Calculated properties

Calculations on the reaction Ge2H6 → GeH2(GeH3)* + H* on amorphous HfO2 with 6.7 OH per 100 Å² of surface (in-plane cell area 1.19 nm², pressure of the gas 10 Pa) with transition-state theory on HSE06-D3(BJ)//r2SCAN+rVV10 (remark: r2SCAN+rVV10 missed its lab check on sticking probabilities; one patch of a glass that a learned potential made; other bonds change too; the product can fall back, so it assumes a further step that takes 1 s; the product is barely a minimum; with estimated vibrations) yield a log10 of the site-normalized net reaction rate in s⁻¹ at 150 °C, with competing channels neglected of -21.4, a log10 of the site-normalized net reaction rate in s⁻¹ at 250 °C, with competing channels neglected of -19.8, a log10 of the site-normalized net reaction rate in s⁻¹ at 350 °C, with competing channels neglected of -18.7 and a log10 of the site-normalized net reaction rate in s⁻¹ at 450 °C, with competing channels neglected of -18.0.

Calculations on the reaction Ge-H* + SiCl4 → Ge-Cl* + SiHCl3 on H/Si0.5Ge0.5(100)-(2×1) (two H per dimer, one on each atom) (in-plane cell area 1.22 nm², pressure of the gas 10 Pa) with transition-state theory on r2SCAN+rVV10 (remark: this method missed its lab check on sticking probabilities; one random arrangement of the alloy) yield a log10 of the site-normalized net reaction rate in s⁻¹ at 150 °C, with competing channels neglected of -15.1, a log10 of the site-normalized net reaction rate in s⁻¹ at 250 °C, with competing channels neglected of -12.2, a log10 of the site-normalized net reaction rate in s⁻¹ at 350 °C, with competing channels neglected of -10.1 and a log10 of the site-normalized net reaction rate in s⁻¹ at 450 °C, with competing channels neglected of -8.6.

Calculations on the reaction [C6H13BO2]* + Ru(tmm)(CO)3 → [C6H13BO2]Ru(tmm)(CO)2* + CO (Ru(tmm)(CO)3 = tricarbonyl(trimethylenemethane)ruthenium) at a full inhibitor layer of pinacolborane (bound by HBpin → HBpin*; 2.2 per nm²), less one molecule per cell, on clean TiN(100) (in-plane cell area 1.78 nm², pressure of the gas 10 Pa) with transition-state theory on optB88-vdW//r2SCAN+rVV10 (remark: not checked against measurements; from a constrained structure, not a true saddle; its electronic state is in doubt; the final products' energy is unknown; with estimated vibrations) yield a log10 of the site-normalized net reaction rate in s⁻¹ at 150 °C, with competing channels neglected of -20.0, a log10 of the site-normalized net reaction rate in s⁻¹ at 250 °C, with competing channels neglected of -16.2 and a log10 of the site-normalized net reaction rate in s⁻¹ at 350 °C, with competing channels neglected of -14.0.

Calculations on the reaction RuO4 → RuO3* + O* (with further changes of bonds) on clean CoSi2(111) surface with Si-Co-Si trilayer termination (in-plane cell area 1.10 nm², pressure of the gas 10 Pa) with transition-state theory on r2SCAN+rVV10 (remark: this method missed its lab check on sticking probabilities; a higher saddle may lie on the way; a structure isn't fully relaxed; other bonds change too) yield a log10 of the site-normalized net reaction rate in s⁻¹ at 150 °C, with competing channels neglected of 4.3, a log10 of the site-normalized net reaction rate in s⁻¹ at 250 °C, with competing channels neglected of 4.3, a log10 of the site-normalized net reaction rate in s⁻¹ at 350 °C, with competing channels neglected of 4.2 and a log10 of the site-normalized net reaction rate in s⁻¹ at 450 °C, with competing channels neglected of 4.2.

With transition-state theory on r2SCAN+rVV10, we obtain for the reaction Ru(C6H6)* + H2 → RuH(C6H6·H)* on hydroxylated monoclinic ZrO2(-111), with 4.5 bridging OH per nm², carrying the product of Ru(C6H6)(chd) → Ru(C6H6)* + chd (1.33 nm² cell, gas at 10 Pa) (remark: not checked against measurements; a lower path may exist; the path runs on past a lower product; the product can fall back, so it assumes a further step that takes 1 s; with estimated vibrations) a log10 of the site-normalized net reaction rate in s⁻¹ at 150 °C, with competing channels neglected of -9.8, a log10 of the site-normalized net reaction rate in s⁻¹ at 250 °C, with competing channels neglected of -10.1, a log10 of the site-normalized net reaction rate in s⁻¹ at 350 °C, with competing channels neglected of -10.3 and a log10 of the site-normalized net reaction rate in s⁻¹ at 450 °C, with competing channels neglected of -10.4.

Calculations on the reaction Mo(MeCp)(CO)2(NO) → Mo(MeCp)(CO)(NO)* + CO (Mo(MeCp)(CO)2(NO) = dicarbonyl(methylcyclopentadienyl)(nitrosyl)molybdenum) at a full inhibitor layer of bis(dimethylamino)dimethylsilane (bound by SiMe2(NMe2)2 + H* → SiC4H12N* + C2H7N; 2.1 per nm²), less one molecule per cell, on amorphous SiO2 with 4.1 OH per nm² (1.45 nm² cell, gas at 10 Pa) with transition-state theory on rev-vdW-DF2//r2SCAN+rVV10 (remark: not checked against measurements; one patch of a glass that a learned potential made; the reference layer relaxed to a lower form; the slab has a lower form; with estimated vibrations) yield a log10 of the site-normalized net reaction rate in s⁻¹ at 150 °C, with competing channels neglected of -20.0, a log10 of the site-normalized net reaction rate in s⁻¹ at 250 °C, with competing channels neglected of -16.6 and a log10 of the site-normalized net reaction rate in s⁻¹ at 350 °C, with competing channels neglected of -14.2.

Calculations on the reaction F* + Hf(MeCp)2Me(OMe) → Me* + Hf(MeCp)2F(OMe) (Hf(MeCp)2Me(OMe) = methoxo(methyl)bis(methylcyclopentadienyl)hafnium) on F-terminated amorphous Al2O3 (7.2 F nm⁻²) (in-plane cell area 2.22 nm², pressure of the gas 10 Pa) with transition-state theory on r2SCAN+rVV10 (remark: this method missed its lab check on sticking probabilities; a lower path may exist; an unconfirmed saddle; one patch of a glass that a learned potential made; other bonds change too; the slab has a lower form; with estimated vibrations) yield a log10 of the site-normalized net reaction rate in s⁻¹ at 150 °C, with competing channels neglected of -6.4, a log10 of the site-normalized net reaction rate in s⁻¹ at 250 °C, with competing channels neglected of -2.8, a log10 of the site-normalized net reaction rate in s⁻¹ at 350 °C, with competing channels neglected of -0.7 and a log10 of the site-normalized net reaction rate in s⁻¹ at 450 °C, with competing channels neglected of -0.9.

Calculations on the reaction Si3H8 → SiH(SiH3)2* + H* on Ge(100)-p(2×2) (bare surface, buckled dimers) (in-plane cell area 1.28 nm², pressure of the gas 10 Pa) with transition-state theory on optB88-vdW//r2SCAN+rVV10 (remark: r2SCAN+rVV10 missed its lab check on sticking probabilities; a lower path may exist) yield a log10 of the site-normalized net reaction rate in s⁻¹ at 150 °C, with competing channels neglected of 0.4, a log10 of the site-normalized net reaction rate in s⁻¹ at 250 °C, with competing channels neglected of 0.2, a log10 of the site-normalized net reaction rate in s⁻¹ at 350 °C, with competing channels neglected of -0.1 and a log10 of the site-normalized net reaction rate in s⁻¹ at 450 °C, with competing channels neglected of -1.5.

With transition-state theory on optB88-vdW//r2SCAN+rVV10, we obtain for the reaction Hf(NMe2)4 → C8H23HfN4* + H* (by C-H scission; Hf(NMe2)4 = tetrakis(dimethylamido)hafnium) at a full inhibitor layer of CF3C2H4SH (bound by CF3C2H4SH → C3H4SF3* + ½ H2; 6.1 per nm²), less one molecule per cell, on W (110), bare (in-plane cell area 1.48 nm², pressure of the gas 10 Pa) (remark: not checked against measurements; the reference layer relaxed to a lower form; with estimated vibrations) a log10 of the site-normalized net reaction rate in s⁻¹ at 150 °C, with competing channels neglected of -25.4, a log10 of the site-normalized net reaction rate in s⁻¹ at 250 °C, with competing channels neglected of -21.9 and a log10 of the site-normalized net reaction rate in s⁻¹ at 350 °C, with competing channels neglected of -19.4.

Calculations on the reaction Mo(CO)6 → MoC6O6(NH2)* (in which the surface's Si-N bond parts, with what it took from the surface in brackets) at a full inhibitor layer of octylphosphonic acid (bound by OctPO3H2 + NH2* → PC8H18O3* + NH3; 4.3 per nm²) on amorphous Si3N4 with surface densities of 4.3 NH2 and 4.3 NH per nm² (in-plane cell area 1.16 nm², pressure of the gas 10 Pa) with transition-state theory on optB88-vdW//r2SCAN+rVV10 (remark: not checked against measurements; from a constrained structure, not a true saddle; its edge-sharing tetrahedra may be unusually reactive; one patch of a glass that a learned potential made; other bonds change too; the final products' energy is unknown; the slab has a lower form; with estimated vibrations) yield a log10 of the site-normalized net reaction rate in s⁻¹ at 150 °C, with competing channels neglected of -95.5, a log10 of the site-normalized net reaction rate in s⁻¹ at 250 °C, with competing channels neglected of -77.3 and a log10 of the site-normalized net reaction rate in s⁻¹ at 350 °C, with competing channels neglected of -64.9.

Calculations on the reaction [C4H11O3Si]* + HfCl4 → Cl* + [C4H11O3Si]HfCl3* at a full inhibitor layer of butyltrihydroxysilane (bound by Si(nBu)(OH)3 → SiC4H11O3* + ½ H2; 5.1 per nm²), less one molecule per cell, on Ru (0001), bare (in-plane cell area 1.57 nm², pressure of the gas 10 Pa) with transition-state theory on rev-vdW-DF2//r2SCAN+rVV10 (remark: not checked against measurements; a higher saddle may lie on the way; from a constrained structure, not a true saddle; the product can fall back, so it assumes a further step that takes 1 s; the reference layer relaxed to a lower form; the top may be a constrained point on the way into the layer; with estimated vibrations) yield a log10 of the site-normalized net reaction rate in s⁻¹ at 150 °C, with competing channels neglected of -7.2, a log10 of the site-normalized net reaction rate in s⁻¹ at 250 °C, with competing channels neglected of -6.3 and a log10 of the site-normalized net reaction rate in s⁻¹ at 350 °C, with competing channels neglected of -7.1.

Calculations on the reaction Ru(tmm)(CO)3 → Ru(tmm)(CO)2* + CO* (Ru(tmm)(CO)3 = tricarbonyl(trimethylenemethane)ruthenium) at a full inhibitor layer of butanal (bound by butanal → C4H7O* + ½ H2; 5.9 per nm²), less one molecule per cell, on Mo (110), bare (in-plane cell area 1.54 nm², pressure of the gas 10 Pa) with transition-state theory on rev-vdW-DF2//r2SCAN+rVV10 (remark: not checked against measurements; a spectator ligand has slipped on or left its metal; from a constrained structure, not a true saddle; the inhibitors move aside, over an unknown barrier; the top may be a constrained point on the way into the layer; the top may be too high; with estimated vibrations) yield a log10 of the site-normalized net reaction rate in s⁻¹ at 150 °C, with competing channels neglected of -25.6 and a log10 of the site-normalized net reaction rate in s⁻¹ at 250 °C, with competing channels neglected of -21.2.

With transition-state theory on optB88-vdW//r2SCAN+rVV10, we obtain for the reaction Ru(EtCp)* + H2 → RuH* + EtCpH on amorphous TiO2 with adsorbed O-Ru(EtCp)* (OH density 4.1 per nm²) from the reaction of Ru(EtCp)(NC4H4) with O-H* that releases pyrrole (C4H4NH) (in-plane cell area 1.46 nm², pressure of the gas 10 Pa) (remark: not checked against measurements; from a constrained structure, not a true saddle; one patch of a glass that a learned potential made; with estimated vibrations) a log10 of the site-normalized net reaction rate in s⁻¹ at 150 °C, with competing channels neglected of -14.8, a log10 of the site-normalized net reaction rate in s⁻¹ at 250 °C, with competing channels neglected of -11.0, a log10 of the site-normalized net reaction rate in s⁻¹ at 350 °C, with competing channels neglected of -8.5 and a log10 of the site-normalized net reaction rate in s⁻¹ at 450 °C, with competing channels neglected of -6.8.

Calculations on the reaction [C2F3O2]* + Ru(tmm)(CO)3 → [C2F3O2]Ru(tmm)(CO)2* + CO (Ru(tmm)(CO)3 = tricarbonyl(trimethylenemethane)ruthenium) at a full inhibitor layer of CF3COOH (bound by CF3COOH → C2O2F3* + ½ H2; 6.1 per nm²), less one molecule per cell, on Cu (111), bare (in-plane cell area 1.48 nm², pressure of the gas 10 Pa) with transition-state theory on r2SCAN+rVV10 (remark: not checked against measurements; a higher saddle may lie on the way; no saddle was found; the products lie above the transition state; with estimated vibrations) yield a log10 of the site-normalized net reaction rate in s⁻¹ at 150 °C, with competing channels neglected of -19.2, a log10 of the site-normalized net reaction rate in s⁻¹ at 250 °C, with competing channels neglected of -15.7 and a log10 of the site-normalized net reaction rate in s⁻¹ at 350 °C, with competing channels neglected of -13.2.

With transition-state theory on optB88-vdW//r2SCAN+rVV10, we obtain for the reaction Hf(NMe2)4 → C8H23HfN4* + H* (by C-H scission; Hf(NMe2)4 = tetrakis(dimethylamido)hafnium) at a full inhibitor layer of acetylacetone (enol) (bound by Hacac → C5H7O2* + H*; 2.6 per nm²) on clean (001) surface of C54-TiSi2 (in-plane cell area 1.57 nm², pressure of the gas 10 Pa) (remark: not checked against measurements; assumes that the H is carried off; other bonds change too; the slab has a lower form; with estimated vibrations) a log10 of the site-normalized net reaction rate in s⁻¹ at 150 °C, with competing channels neglected of -17.0, a log10 of the site-normalized net reaction rate in s⁻¹ at 250 °C, with competing channels neglected of -15.1 and a log10 of the site-normalized net reaction rate in s⁻¹ at 350 °C, with competing channels neglected of -13.8.

With transition-state theory on r2SCAN+rVV10, we obtain for the reaction N-H* + Hf(NMe2)4 → N-Hf(NMe2)3* + HNMe2 (Hf(NMe2)4 = tetrakis(dimethylamido)hafnium) on θ-TaN(0001), with a full layer of NH in the places of the next N (in-plane cell area 0.89 nm², pressure of the gas 10 Pa) (remark: this method missed its lab check on sticking probabilities; a structure isn't fully relaxed; crowded by its periodic images; its electronic state is in doubt) a log10 of the site-normalized net reaction rate in s⁻¹ at 150 °C, with competing channels neglected of -3.0, a log10 of the site-normalized net reaction rate in s⁻¹ at 250 °C, with competing channels neglected of -3.8, a log10 of the site-normalized net reaction rate in s⁻¹ at 350 °C, with competing channels neglected of -4.3 and a log10 of the site-normalized net reaction rate in s⁻¹ at 450 °C, with competing channels neglected of -4.7.